DFT results

a Si dangling bond with O_3 back-bonding and an added F, near the SiO2-on-Si(001) interface of model 2 (2.6 Å into the a-SiO2 from interface 1) was studied in HSE06 (remark: one site in one model; shallow levels aren't counted; a lower structure may be missing), where its stable charge q for E_V ≤ E_F ≤ E_C of Si equals 0.00 e.